Computed values

rhenium cluster containing 4 atoms, supported on aluminum(111) (most stable structure found, including reactions with the surface) was studied in r2SCAN+rVV10 (remark: this method missed its lab check; includes a reaction with the surface; rests on an intact structure that is metastable against reacting with the surface), where its ΔE for detaching one adatom to infinite separation on the surface equals 7.07 eV.
Within rev-vdW-DF2, a supported Au_6 cluster on a single layer of MoTe<sub>2</sub> (best structure from the search, no reaction with the substrate) (remark: the same calculation in r2SCAN+rVV10 missed its lab check; the program warned about an electronic state; the flat form isn't level) is found to have a ΔE for detaching one adatom to infinite separation on the surface of 1.78 eV.